Computed values

compound; space group; case; method; remark; ratio of theoretical strength to Young's modulus (σ_th/E)
intermetallic TiAl; P4/mmm, tetragonal; CuAu-type (L1₀), [100] tension under uniaxial stress; r2SCAN; "this method missed its lab check; run without spin, though a magnetic state lies lower at the highest stress; in r2SCAN an instability sets in before the peak"; 0.133